Calculated properties

r2SCAN+rVV10 predicts that nitrosonium hexafluorophosphate (No. 1) has a crystallographic density D_x of 2.85 g/cm3, a ΔE vs. competing phases of -46 meV/atom and a cohesion energy of 3.98 eV per atom.
r2SCAN+rVV10 predicts that trifluorosulfonium tetrafluoroborate (No. 62) has a crystallographic density D_x of 2.63 g/cm3, a ΔE vs. competing phases of -33 meV/atom and a cohesion energy of 4.12 eV per atom.